{"formula": "ordered Hf₀.₅Ti₀.₅Ni₃", "sg": "Cmmm, orthorhombic", "xc": "DFT-HSE06", "calculated electronic band gap [eV]": 0.00}
{"formula": "AlBAsSb", "sg": "R3m, rhombohedral", "case": "at 8 GPa", "xc": "rev-vdW-DF2", "mean density of states in a window of roughly ±0.2 eV centred on E_F [states/eV per atom]": 0.302, "Fermi-surface average of v_F [10⁵ m/s]": 9.667}
{"formula": "NiRhAl₂", "sg": "P4/mmm, tetragonal", "xc": "DFT-HSE06", "formation energy from the elements [eV per atom]": -0.99}
{"formula": "Sr₂Ca₂SbBiO", "sg": "I4mm, tetragonal", "case": "[001] axis strained uniaxially by -2%", "xc": "DFT-r2SCAN", "remark": "without LO-TO splitting", "highest-frequency Γ mode without LO–TO splitting [1/cm]": 303}